DFT results

Within HSE06 hybrid DFT, a Sb_Si center (next to 3 Ge and 1 Si) in ordered Si0.5Ge0.5 (No. 38) (biaxial ε∥ = +1.5% on (10-10), 25% Sb) is found to have a calculated max. energy gap near EF of 0.472 eV and a calculated highest occupied to lowest unoccupied eigenvalue gap of 0.000 eV. Experimentally, Si0.5Ge0.5 (alloy, amorphous) has an optical gap of 1.43 eV (film, hydrogenated a-Si,Ge:H, about 50 at.% Ge, magnetron sputtered, Tauc plot). A Mo_Ge center (site 5 of 6) in GeS2 (No. 7) (substituted fraction x = 1/12) was studied in HSE06 hybrid DFT (remark: doubtful), where its calculated max. energy gap near EF equals 1.449 eV. In experiments on undoped GeS2 (amorphous, glass), the optical gap is 3.2 eV (approximate).